{"formula": "bare NiSi(010), in the setting Pnma, whose b is the shortest axis", "case": "surface Ni atom (bonded to H and 4 Si, and to Si of the adsorbate; 0.2 Å above the adsorbate-free surface's top heavy atom) beside reacted trisilylamine (split into H7NSi3 (on Ni and Si), H (on Si) and H (on Ni)), coverage 0.89 per nm²", "xc": "r2SCAN ΔSCF on r2SCAN+rVV10 geometries", "remark": "its lab check passed, but had no case like this; the thin slab distorts; the surface is metastable, as it has a lower form; other products may be lower", "binding energy offset of the nickel 2p3/2 photoemission peak from the substrate's own peak [eV]": 0.10, "initial-state Ni 2p3/2 chemical shift referenced to the substrate signal [eV]": 0.13, "ΔBE_final(Ni 2p3/2) vs. substrate peak [eV]": -0.03}